Computed values

Calculations on an unsupported (10-10) slab of corundum-type α-Al$_{2}$O$_{3}$ (space group R-3c) containing 12 cation layers (nitrogen incorporated at both surfaces, 2 × (2 N replacing 3 O) per side in each 62 Å² surface cell, axes of the 4.8 × 4.8 × 13.0 Å cell) with r2SCAN+rVV10 (remark: not checked against measurements) yield a surface stress f$_{xx}$ (x along the 4.75 Å cell edge, tensile > 0) of -1.60 N/m, a transverse surface stress (90° to the 4.75 Å cell axis, tensile > 0) of 0.55 N/m and a magnitude of the surface stress f$_{xy}$ (x along the 4.75 Å cell edge) of 0.00 N/m.